DFT results

When Mo3Ag (Pm-3m) is calculated with EAM (force field), the bulk modulus is 154 GPa.
When CsCl-type CaHg is calculated with PBE+D3, the bulk modulus is 39 GPa.
We ran PET-OMAD-S (machine-learned potential) on La2 Pd2 Sn1 Zn1 (Pc, #7) and found that its bulk modulus is 67 GPa.
When Hg2 Mg4 Se3 Te3 (P3m1, #156) is calculated with r²SCAN+D3(BJ), the bulk modulus is 45 GPa.
When Ge1 Pd1 Pt1 Si1 (Pmn2₁, #31) is calculated with PET-OMat-S (machine-learned potential), the bulk modulus is 142 GPa.
We ran PET-MAD-S 1.6 (machine-learned potential) on Br2 I1 Na1 Sn1 (P4/mmm, #123) and found that its bulk modulus is 19 GPa.
We ran PBE on Be3 Hg1 S3 Se1 (P3m1, #156) and found that its bulk modulus is 72 GPa.
When Al2 In1 O6 Y1 (Cm, #8) is calculated with MACE-MPA-0+D3(BJ) (machine-learned potential), the bulk modulus is 137 GPa.
We ran PBEsol on Cd4 Se1 Te3 (Pmm2, #25) and found that its bulk modulus is 44 GPa.
We ran Stillinger-Weber (force field) on Hg6 S2 Se3 Te1 (C2, #5) and found that its bulk modulus is 55 GPa.
When In2 Se1 Te1 (R3m, #160) is calculated with LDA, the bulk modulus is 28 GPa.
We ran MACE-MPA-0 (machine-learned potential) on BaCa2PbS (P4/mmm) and found that its bulk modulus is 26 GPa.